With PBEsol, we obtain for BaPtSi₃ [No. 107] (-1.5% strain along [001], no Poisson relaxation) an electronic density of states near the Fermi level (within about 0.2 eV) of 0.337 states/eV per atom, a strain energy Es of 2.609 meV/atom and a uniaxial normal stress (compression negative) of -2.771 GPa.
With PBEsol, we obtain for AsW [No. 109] (keeping the TaAs lattice) an electronic density of states near the Fermi level (within about 0.2 eV) of 0.685 states/eV per atom, an avg. Fermi velocity vF of 3.815 10⁵ m/s, a Hill-averaged shear modulus GH of 72.55 GPa, a Hill-averaged Young's modulus of 189.6 GPa, an elastic constant C11 of 251.3 GPa and an elastic constant C12 of 143.9 GPa.